* orthorhombic LaGe (lanthanum monogermanide) [Cmcm], (1 0 0) surface, 11.3 Å thick film: HSE06 computed electronic band gap 0.00 eV [experimental value: bulk LaGe (Pnma): band gap = 0 eV (metallic, no gap)]
* monoclinic LaY₂Ni₄Zn₂ [C2/m]: HSE06 computed electronic band gap 0.00 eV
* NbW [Cmmm], (010) surface, 11.3 Å film: HSE06 computed electronic band gap 0.00 eV
* tetragonal AgAl₃(1 1 0) [P4/nmm], 8.1 Å thick film: HSE06 computed electronic band gap 0.00 eV
* tetragonal IrAuSn₄ [P4/mmm]: HSE06 computed electronic band gap 0.00 eV
* triclinic Ag₂HgSnS₂Se₂ [P1]: HSE06 computed electronic band gap 0.50 eV
* monoclinic IrPS₃Se [C2/m]: HISS+SOC computed electronic band gap 3.02 eV
* rhombohedral NiAgCu₂(112̄0) [R3m], 6.6 Å thick film: PBEsol computed electronic band gap 0.00 eV
* orthorhombic ordered InP₀.₂₅As₀.₇₅(0 1 0) [Pmn2₁], 17.1 Å thick film: HISS computed electronic band gap 1.47 eV
* monoclinic ThTlTe₂Br(0 0 1) [P2₁/m], 9.1 Å thick film: r²SCAN computed electronic band gap 2.22 eV
* tetragonal Nb₃Ag₂(1 1 0) [I4/mmm], 7.1 Å thick film: HISS computed electronic band gap 0.00 eV
* Ta3NbMn2, (110) film, about 9 Å thick ({110} on the underlying cubic axes), with Ti for the outermost Mn: HSE06 computed electronic band gap 0.00 eV
* NaSr3Sb2H [Immm]: BEEF-vdW computed electronic band gap 1.00 eV
* rhombohedral Rh₃S₈ [R3̄]: TASK computed electronic band gap 0.00 eV
* hexagonal Sr₃Ca₃Sn₂Si [P6̄2c]: vdW-DF-C09 computed electronic band gap 0.00 eV
* Ba2ZnSn [P21/m], (010) surface, 7.2 Å film: HISS (remark: doubtful: the gap is so narrow that the bands may be crossed or inverted) computed electronic band gap 0.11 eV
* tetragonal LaNbPO(1 0 0) [P4/nmm], 6.0 Å thick film: HISS computed electronic band gap 0.00 eV
* tetragonal Y₅PtAu₄(1 0 1) [P4/mmm], 3.5 Å thick film: HSE06 computed electronic band gap 0.00 eV
* hexagonal PdAg(112̄0) [P6̄m2], 7.0 Å thick film: HSE06 computed electronic band gap 0.00 eV
* hexagonal Co₃PtNi₃(0001) [P6₃/m], 6.1 Å thick film: HSEsol computed electronic band gap 0.00 eV
* tetragonal V₃Mo₂Rh(1 0 1) [P4/mmm], 8.6 Å thick film: PBEsol computed electronic band gap 0.00 eV
* tetragonal Hf₃Se₂ [I4/mmm], atomically thin sheet, 3 monolayers: rVV10 computed electronic band gap 0.00 eV
* tetragonal MoRhPt(1 1 0) [I4mm], 5.8 Å thick film: r²SCAN+SOC computed electronic band gap 0.00 eV
* orthorhombic Na₃Ca₂TaO₆(0 0 1) [Fddd], 4.9 Å thick film: HSE06 computed electronic band gap 3.25 eV